r²SCAN run on SrMg₁₁Ag in #12, (010) surface, outermost layer half a plane of Mg, subsurface 2 Mg and 2 Mg finished: vacuum work function = 3.77 eV
r²SCAN run on MnBe₂ in #194, (101̄1) surface, outermost layer half a plane of Mn, subsurface 2 Be finished: vacuum work function = 4.50 eV
r²SCAN run on BaAg2 in P6/mmm, (0001) surface, ending in half a plane of Ba over 2 Ag finished: vacuum work function = 1.97 eV
r²SCAN run on Mn₄As₃ in #12, (100) surface, outermost layer half a plane of Mn, subsurface Mn and As finished: vacuum work function = 3.48 eV
r²SCAN run on Ca₂MgIr₄Ge₃ in #115, (001) surface, outermost layer Ge, subsurface 2 Ir finished: vacuum work function = 5.07 eV
r²SCAN run on NbZnAl in #74, (110) surface, outermost layer Nb, subsurface ZnAl finished: vacuum work function = 3.54 eV
r²SCAN run on antiperovskite Mn₃RhN in #221, (110) surface, outermost layer MnRhN, subsurface 2 Mn finished: vacuum work function = 4.15 eV
r²SCAN run on Hf₅TiN₆ in #12, (001) surface, outermost layer half a plane of Hf, subsurface 3 N finished: vacuum work function = 4.20 eV
r²SCAN run on Sr₁₃Rh₂ in #2, (132) surface, outermost layer 2 Sr, subsurface Sr₉Rh₂ finished: vacuum work function = 2.62 eV
r²SCAN run on Sr₂Au₃InGe₄ in #115, (001) surface, outermost layer Sr, subsurface Au finished: vacuum work function = 2.22 eV
r²SCAN run on TiNb₃S₆ in #182, (101̄1) surface, outermost layer S, subsurface S, Nb, S, S, Nb, S and Ti finished: vacuum work function = 4.76 eV
r²SCAN run on ScZrNi₄Al₂ in #187, (101̄0) surface, outermost layer 2 Al, subsurface ZrNi₂ finished: vacuum work function = 4.12 eV